Computed values

1. Nb2Fe5GeB2 (P4/mbm): r²SCAN shear modulus G 130 GPa, Young's modulus of elasticity 320 GPa, Poisson's ratio (μ) 0.23, density 8.40 g/cm³, bulk modulus −V(∂P/∂V) 194 GPa, universal anisotropy index A^U 0.17
2. monoclinic tricalcium magnesium disilicate (P2₁/c): r²SCAN shear modulus G 55.7 GPa, Young's modulus of elasticity 143 GPa, Poisson's ratio (μ) 0.28, density 3.33 g/cm³, bulk modulus −V(∂P/∂V) 107 GPa, universal anisotropy index A^U 1.3 [measured: density = 3.33 g/cm³ (merwinite)]
3. Fe7Ti5O18 (P1): r2SCAN+U shear modulus G 70.9 GPa, Young's modulus of elasticity 189 GPa, Poisson's ratio (μ) 0.33, density 4.83 g/cm³, bulk modulus −V(∂P/∂V) 187 GPa, universal anisotropy index A^U 0.18
4. Ca2Ag3Sn2 (C2/m): r²SCAN shear modulus G 25.7 GPa, Young's modulus of elasticity 66.8 GPa, Poisson's ratio (μ) 0.30, density 6.34 g/cm³, bulk modulus −V(∂P/∂V) 56.2 GPa, universal anisotropy index A^U 0.33
5. triclinic BaCdAs₂O₇ (P-1): r²SCAN shear modulus G 27.3 GPa, Young's modulus of elasticity 71.8 GPa, Poisson's ratio (μ) 0.32, density 5.27 g/cm³, bulk modulus −V(∂P/∂V) 62.9 GPa, universal anisotropy index A^U 1.1
6. orthorhombic Sm₃NS₃ (Pnma): r²SCAN shear modulus G 34.8 GPa, Young's modulus of elasticity 88.9 GPa, Poisson's ratio (μ) 0.28, density 5.96 g/cm³, bulk modulus −V(∂P/∂V) 64.1 GPa, universal anisotropy index A^U 0.34
7. tetragonal Zr₈Si (I4/mmm): r²SCAN shear modulus G 37.2 GPa, Young's modulus of elasticity 99.5 GPa, Poisson's ratio (μ) 0.34, density 6.43 g/cm³, bulk modulus −V(∂P/∂V) 101 GPa, universal anisotropy index A^U 0.65
8. Sc2InN (R-3m): r²SCAN shear modulus G 72.8 GPa, Young's modulus of elasticity 178 GPa, Poisson's ratio (μ) 0.22, density 5.31 g/cm³, bulk modulus −V(∂P/∂V) 108 GPa, universal anisotropy index A^U 0.34